Computed values

GGA-PBE gives Sr4Hf2ZrSnO12 in P2/m, no. 10 (remark: doubtful: it includes the strain energy of another functional's geometry) a ΔE_mix vs. Pmna Sr2HfZrO6 and Pmna Sr2HfSnO6 of -5.896 meV per atom.